{"compound": "alpha-Ga2O3", "space_group": "R-3c", "system": "interstitial As", "method": "DFT-HSE06", "remark": "a lower state may be missing; the host's gap may be too narrow; this method missed its lab check", "transition level ε(1+/3+) measured from the VBM [eV]": 3.53, "transition level ε(1+/3+) measured down from the CBM [eV]": 1.10}
{"compound": "adatom of H on free-standing monolayer WSe2 (2H) under 4% biaxial tension", "method": "dielectric-dependent range-separated hybrid r2SCAN", "remark": "depends on the cell's size; the same atoms are lower as another defect; such values missed their lab check", "transition level ε(0/1+) measured from the VBM [eV]": 1.13, "transition level ε(0/1+) measured down from the CBM [eV]": 0.83, "(+1/0) charge transition level relative to the vacuum level [eV]": -4.72, "transition level ε(1−/0) measured from the VBM [eV]": 1.81, "transition level ε(1−/0) measured down from the CBM [eV]": 0.15, "(0/-1) charge transition level relative to the vacuum level [eV]": -4.04}
{"compound": "diamond cubic silicon", "space_group": "Fd-3m", "system": "manganese at an interstitial site, ground-state configuration in each charge state", "experiment": "Si (Fd-3m): defect level above the valence band = 0.25 eV (for Mn, double donor, +/++, interstitial)", "method": "DD-r2SCAN", "transition level ε(1+/2+) measured from the VBM [eV]": 0.29, "shift per unit pressure of the (+2/+1) defect level measured from the valence band edge, ET − EV [meV/GPa]": -22, "linear pressure coefficient of E_CBM − ε(+2/+1) [meV/GPa]": 5}
{"compound": "low quartz (silica)", "system": "oxygen vacancy defect paired with substitutional hafnium on the silicon site, M_tot = 0 μ_B at q = +2, M_tot = 1 μ_B at q = +1, metastable state at q = +1", "method": "DD-r2SCAN", "remark": "it has rearranged away from the named sites; one charge is never the lowest (negative U); an unsure charge correction", "transition level ε(1+/2+) measured from the VBM [eV]": 6.21, "transition level ε(1+/2+) measured down from the CBM [eV]": 4.37}
{"compound": "boron nitride (BN)", "space_group": "F-43m", "system": "silicon at an interstitial site", "method": "DFT-HSE06", "remark": "a lower state may be missing; the guest may have taken a host atom's site; the host's gap may be too narrow; this method missed its lab check", "transition level ε(2+/4+) measured from the VBM [eV]": 0.88, "transition level ε(2+/4+) measured down from the CBM [eV]": 4.91, "transition level ε(0/2+) measured from the VBM [eV]": 2.83, "transition level ε(0/2+) measured down from the CBM [eV]": 2.96}
{"compound": "B-Nb2O5", "space_group": "C2/c", "system": "H on O's site, on the 8f site with 2 Nb neighbours at a mean 1.94 Å", "method": "DD-RSH-CAM", "remark": "this method missed its lab check", "transition level ε(0/1+) measured from the VBM [eV]": 4.15, "transition level ε(0/1+) measured down from the CBM [eV]": 0.82}
{"compound": "m-hafnium oxide", "system": "substitutional tungsten on the hafnium site, total spin moment of 2 μB in the 0 charge state and 3 μB in the -1 charge state", "method": "DD-r2SCAN", "transition level ε(1−/0) measured from the VBM [eV]": 5.29, "transition level ε(1−/0) measured down from the CBM [eV]": 1.29}
{"compound": "beta-silicon nitride", "system": "nitrogen self-interstitial, ground-state configuration in each charge state", "method": "DFT-HSE06", "remark": "not checked against measurements", "transition level ε(0/1+) measured from the VBM [eV]": 1.18, "shift per unit pressure of the (+1/0) defect level measured from the valence band edge, ET − EV [meV/GPa]": -2, "linear pressure coefficient of E_CBM − ε(+1/0) [meV/GPa]": 16}
{"compound": "hexagonal gallium nitride", "system": "fluorine at an interstitial site paired with substitutional phosphorus on the nitrogen site, ground-state configuration in each charge state", "method": "DD-r2SCAN", "remark": "not checked against measurements", "transition level ε(1+/3+) measured from the VBM [eV]": 1.11, "shift per unit pressure of the (+3/+1) defect level measured from the valence band edge, ET − EV [meV/GPa]": -13, "linear pressure coefficient of E_CBM − ε(+3/+1) [meV/GPa]": 51}
{"compound": "B_S point defect in suspended monolayer 1T-HfS2", "method": "DFT-HSE06", "remark": "depends on the cell's size; such values missed their lab check", "transition level ε(2−/0) measured from the VBM [eV]": 2.19, "transition level ε(2−/0) measured down from the CBM [eV]": -0.01, "(0/-2) charge transition level relative to the vacuum level [eV]": -4.86}
{"compound": "HZO (HfZrO4)", "space_group": "P21", "system": "substitutional carbon on the oxygen site, ordered alloy structure, 2a position with a local environment of 2 Zr, 2 Hf and 4 O, site–neighbour distances averaging 2.38 Å", "method": "DFT-HSE06", "remark": "the host's gap may be too narrow", "transition level ε(3+/4+) measured from the VBM [eV]": 2.96, "transition level ε(3+/4+) measured down from the CBM [eV]": 2.79, "transition level ε(1+/3+) measured from the VBM [eV]": 2.96, "transition level ε(1+/3+) measured down from the CBM [eV]": 2.79}
{"compound": "hafnium silicate (HfSiO4)", "space_group": "I41/amd", "system": "substitutional yttrium on the silicon site", "method": "r2SCAN with HSE06 band edges + a polaron self-interaction correction", "remark": "less sure for a partly filled d or f shell; the host's gap may be too narrow; the carriers probably lie mostly on the host's atoms; this method missed its lab check", "transition level ε(1−/0) measured from the VBM [eV]": 2.22, "transition level ε(1−/0) measured down from the CBM [eV]": 5.03}
{"compound": "B3 aluminum phosphide", "system": "arsenic at an interstitial site", "method": "DFT-HSE06", "remark": "a lower state may be missing; the guest may have taken a host atom's site; this method missed its lab check", "transition level ε(1+/3+) measured from the VBM [eV]": 0.37, "transition level ε(1+/3+) measured down from the CBM [eV]": 1.91}
{"compound": "4H-silicon carbide", "system": "substitutional molybdenum on the silicon site, ground-state configuration in each charge state", "method": "DFT-r2SCAN", "remark": "its two charges lie on unlike sites or axes; not checked against measurements", "transition level ε(1+/2+) measured from the VBM [eV]": 0.27, "shift per unit pressure of the (+2/+1) defect level measured from the valence band edge, ET − EV [meV/GPa]": 4, "linear pressure coefficient of E_CBM − ε(+2/+1) [meV/GPa]": -2}
{"compound": "B-Ta2O5", "space_group": "C2/c", "system": "Cr on Ta's site", "method": "r2SCAN with HSE06 band edges", "remark": "less sure for a partly filled d or f shell; the host's gap is unsure; this method missed its lab check", "transition level ε(0/1+) measured from the VBM [eV]": 1.59, "transition level ε(0/1+) measured down from the CBM [eV]": 3.15}
{"compound": "YAG (Y3Al5O12)", "space_group": "Ia-3d", "system": "interstitial Ta", "method": "DD-RSH-CAM", "remark": "a lower state may be missing; spin-orbit coupling matters here, and is left out; less sure for a partly filled d or f shell; the host's gap may be too wide; this method missed its lab check", "transition level ε(1−/1+) measured from the VBM [eV]": 7.21, "transition level ε(1−/1+) measured down from the CBM [eV]": 0.88}
{"compound": "monoclinic ZrO2", "space_group": "P21/c", "system": "Cl on O's site next to interstitial O, in its lowest form at each charge", "method": "DD-r2SCAN", "remark": "not checked against measurements", "transition level ε(1−/1+) measured from the VBM [eV]": 2.45, "shift per unit pressure of the (+1/-1) defect level measured from the valence band edge, ET − EV [meV/GPa]": 15, "linear pressure coefficient of E_CBM − ε(+1/-1) [meV/GPa]": -13}
{"compound": "Mo on Zr's site in free-standing monolayer 1T-ZrSe2", "method": "rev-vdW-DF2", "remark": "depends on the cell's size; such values missed their lab check", "transition level ε(0/1+) measured from the VBM [eV]": -0.07, "transition level ε(0/1+) measured down from the CBM [eV]": 0.52, "(+1/0) charge transition level relative to the vacuum level [eV]": -5.83}
{"compound": "tungsten trioxide (WO3)", "space_group": "P21/c", "system": "titanium at an interstitial site", "method": "DD-RSH-CAM", "remark": "a lower state may be missing; a less sure level; less sure for a partly filled d or f shell; this method missed its lab check", "transition level ε(3+/4+) measured from the VBM [eV]": 3.44, "transition level ε(3+/4+) measured down from the CBM [eV]": 0.45}
{"compound": "2H-MoS2", "space_group": "P63/mmc", "system": "K on Mo's site", "method": "DFT-HSE06", "remark": "not converged with the cell's size", "transition level ε(1−/0) measured from the VBM [eV]": 0.28, "transition level ε(1−/0) measured down from the CBM [eV]": 1.17}
{"compound": "w-aluminum nitride", "system": "chlorine at an interstitial site", "method": "r2SCAN with HSE06 band edges", "remark": "a lower state may be missing; not converged with the cell's size; the host's gap may be too narrow", "transition level ε(1−/1+) measured from the VBM [eV]": 3.18, "transition level ε(1−/1+) measured down from the CBM [eV]": 2.42}
{"compound": "Al7ScN8", "space_group": "Cm", "system": "substitutional rhenium on the scandium site, ordered alloy", "method": "r2SCAN with HSE06 band edges", "remark": "spin-orbit coupling matters here, and is left out; less sure for a partly filled d or f shell; an unsure finite-size correction; the carriers may be the host's own; a charge may not be stable; the host's gap may be too narrow", "transition level ε(3+/4+) measured from the VBM [eV]": 0.48, "transition level ε(3+/4+) measured down from the CBM [eV]": 4.87}
{"compound": "zinc-blende InP", "space_group": "F-43m", "system": "C on In's site", "experiment": "InP (F-43m): defect level above the valence band = 0.04 eV (for C, acceptor), defect level above the valence band = 41.3 meV, or 0.0413 eV (for C, acceptor)", "method": "DFT-HSE06", "remark": "a charge may not be stable; this method missed its lab check", "transition level ε(1−/0) measured from the VBM [eV]": 1.32, "transition level ε(1−/0) measured down from the CBM [eV]": 0.10}
{"compound": "sapphire (alumina)", "system": "substitutional ruthenium on the aluminum site, M_tot = 2 μ_B at q = -3, M_tot = 1 μ_B at q = -4, metastable state at q = -3", "method": "DFT-r2SCAN", "remark": "one charge is never the lowest (negative U); an unsure charge correction; this method missed its lab check", "transition level ε(4−/3−) measured from the VBM [eV]": 6.95, "transition level ε(4−/3−) measured down from the CBM [eV]": 0.20}
{"compound": "an adatom of Na on free-standing monolayer 1T-SnS2", "method": "r2SCAN+rVV10", "remark": "a shallow level, mostly set by the cell's size; depends on the cell's size; such values missed their lab check", "transition level ε(0/1+) measured from the VBM [eV]": 1.57, "transition level ε(0/1+) measured down from the CBM [eV]": 0.38, "(+1/0) charge transition level relative to the vacuum level [eV]": -5.54}
{"compound": "intralayer S interstitial in freestanding monolayer 2H-WS2 under 2% biaxial tensile strain", "method": "dielectric-dependent range-separated hybrid r2SCAN", "remark": "the same atoms are lower as another defect; one charge is never the lowest in HSE06 (negative U); such values missed their lab check", "transition level ε(1−/0) measured from the VBM [eV]": 2.58, "transition level ε(1−/0) measured down from the CBM [eV]": -0.15, "(0/-1) charge transition level relative to the vacuum level [eV]": -3.75}
{"compound": "zincblende SiGe", "system": "tungsten at an interstitial site, alloy with ordered site occupancies, energetically preferred defect structure taken separately for each charge", "method": "DFT-HSE06", "remark": "not checked against measurements", "transition level ε(0/1+) measured from the VBM [eV]": 0.31, "shift per unit pressure of the (+1/0) defect level measured from the valence band edge, ET − EV [meV/GPa]": -15, "linear pressure coefficient of E_CBM − ε(+1/0) [meV/GPa]": -2}
{"compound": "boron carbide (B4C)", "space_group": "Cm", "system": "substitutional tin on the carbon site, site 2a, first coordination shell 6 × B, average site–B distance 1.74 Å", "method": "DD-RSH-CAM", "transition level ε(0/1+) measured from the VBM [eV]": 0.24, "transition level ε(0/1+) measured down from the CBM [eV]": 3.77, "transition level ε(2−/0) measured from the VBM [eV]": 3.62, "transition level ε(2−/0) measured down from the CBM [eV]": 0.39}
{"compound": "PZT 50/50 (Pb2ZrTiO6)", "space_group": "R3m", "system": "substitutional copper on the titanium site", "method": "G₀W₀@r2SCAN + r2SCAN relaxation energies", "remark": "less sure for a partly filled d or f shell; the host's gap is unsure; not converged with the cell's size; not checked against measurements", "transition level ε(3−/2−) measured from the VBM [eV]": 2.82}
{"compound": "rutile tin dioxide", "system": "substitutional selenium on the oxygen site", "method": "G₀W₀@r2SCAN + r2SCAN relaxation energies", "remark": "the host's gap may be too narrow; not converged with the cell's size; not checked against measurements", "transition level ε(0/1+) measured from the VBM [eV]": 1.47}
{"compound": "Cu interstitial in a-TiO2", "system": "ensemble mean over amorphous models, lowest-energy site in each", "method": "HSE06 on r2SCAN geometries", "remark": "not checked against measurements; a learned potential made the glass", "transition level ε(1+/2+) measured from the VBM [eV]": 2.72}
{"compound": "ferroelectric LiNbO3", "space_group": "R3c", "system": "interstitial Mo", "method": "DD-RSH-CAM", "remark": "a lower state may be missing; less sure for a partly filled d or f shell; an unsure finite-size correction; a charge may not be stable; the guest may have taken a host atom's site; this method missed its lab check", "transition level ε(5+/6+) measured from the VBM [eV]": 3.12, "transition level ε(5+/6+) measured down from the CBM [eV]": 3.17}